First-principles data

Task: estimate the r²SCAN+rVV10 result for a surface Ru atom (bonded to 9 Ru, and to C and Co of the adsorbate; level with the adsorbate-free surface's top heavy atom; one of 2 alike) beside reacted CoCp(CO)2 (split into C6H5CoO (on Ru) and CO (on Ru)) on bare Ru(0001) (coverage 0.99 per nm²) (remark: other products may be lower).
Answer: smallest bond length d(Ru–Ru) 2.59 Å, d_max(Ru–Ru) 2.78 Å, Ru–C bond length to the adsorbate 2.14 Å and Ru–Co bond length to the adsorbate 2.60 Å